DFT results

IrCo3Al4 (P4/mmm, #123), neutral Co antisite on the Ir site, supercell size: 32 atoms by DFT-LDA => net spin magnetisation per cell 0.003 μB, largest on-site spin moment 0.000 μB
Ni3V2O8 (Cmce, #64), substitutional Au on the Ni site (site 2 of 2), site fraction 1/6 by r2SCAN+rVV10 => net spin magnetisation per cell 11 μB, largest on-site spin moment 1.647 μB
La2ZnCrO6 (R-3), Al substituting for Zn, 1 in 4 by vdW-DF-cx+U => net spin magnetisation per cell 9.002 μB, largest on-site spin moment 2.795 μB
Mg3BN3 (P63/mmc, #194), substitutional Cr on the B site, site fraction 1/8 by r²SCAN => net spin magnetisation per cell 3 μB
Sr3AsSb (Pmmn), Te substituting for As, 1 in 6 by r²SCAN => net spin magnetisation per cell 0.997 μB, largest on-site spin moment 0.025 μB
Hf3Zr2S6Se4 (P3m1, #156), neutral Se vacancy (site 3 of 4), supercell size: 45 atoms by r2SCAN+D3(BJ) => net spin magnetisation per cell 1.958 μB, largest on-site spin moment 0.309 μB
InGaZnO4 (R3m, #160), substitutional Hg on the In site, site fraction 1/4 by DFT-LDA => net spin magnetisation per cell 1 μB, largest on-site spin moment 0.158 μB
scheelite-type SrMoO4, substitutional Ti on the Mo site, site fraction 1/4 by GGA-PBEsol => net spin magnetisation per cell 2 μB, largest on-site spin moment 0.390 μB
Tl2O2ClBr (Pmm2), Te substituting for Br, 1 in 4 by r2SCAN+D3(BJ) => net spin magnetisation per cell 1 μB, largest on-site spin moment 0.623 μB
NpAl3 (Pm-3m), neutral Al vacancy, 32-atom cell by GGA-PBEsol (remark: doubtful) => net spin magnetisation per cell 0.000 μB, largest on-site spin moment 3.534 μB
NiCN2 (Cmcm, #63), neutral Ni vacancy, supercell size: 32 atoms by BEEF-vdW (remark: doubtful) => net spin magnetisation per cell 0.323 μB, largest on-site spin moment 1.102 μB
double perovskite Ba2InTaO6, substitutional Sc on the Ba site, site fraction 1/8 by GGA-PBEsol => net spin magnetisation per cell 1 μB, largest on-site spin moment 0.313 μB